Computed values

compound & space group & method & bulk modulus [GPa] & observed \\
\hline
Ru$_{2}$Ni & #12 & MACE-MPA-0 (machine-learned potential) & 262 & - \\
AlBNP & P3m1 & DFT (r2SCAN) & 177 & - \\
Sc$_{4}$Al$_{3}$Ru & #229 & DFT-PBE & 93 & - \\
ScAlO$_{3}$ & #12 & SevenNet-0+D3(BJ) (machine-learned potential) & 150 & ScAlO3 (orthorhombic perovskite, Pnma): bulk modulus = 218 GPa (298 K) \\
Lu$_{5}$Sn$_{3}$ & #193 & DFT-PBEsol & 74 & - \\
ZnGeN$_{2}$ & #160 & DFT-PBEsol & 162 & - \\
ordered Ge$_{0.25}$Si$_{0.75}$ & #115 & PET-MAD-S 1.6 (machine-learned potential) & 83 & - \\
hcp Al & P63/mmc & DFT (r2SCAN) & 89 & Al (fcc, Fm-3m): bulk modulus = 76 GPa (298 K, from elastic constants) \\
ordered Mg$_{0.75}$Hg$_{0.25}$F$_{2}$ & #12 & DFT-PBEsol & 86 & - \\
Pb2HfTiO6 & Fm-3m & DFT-PBE & 170 & - \\
Y$_{2}$PICl$_{2}$ & #47 & PET-MAD-S 1.6 (machine-learned potential) & 53 & - \\
rock-salt TiN & Fm-3m & DFT-PBE & 279 & bulk modulus = 277 GPa \\
Hf4Si3Ge & Cmmm & PET-OMAD-S (machine-learned potential) & 125 & - \\
K$_{2}$La$_{2}$Si$_{3}$O$_{10}$ & #139 & DFT-PBEsol & 122 & - \\
ordered Ta$_{0.5}$Nb$_{0.5}$C & #123 & DFT (r2SCAN) & 326 & - \\
ordered Sn$_{0.375}$Si$_{0.625}$ & #160 & PET-MAD-S 1.6 (machine-learned potential) & 64 & - \\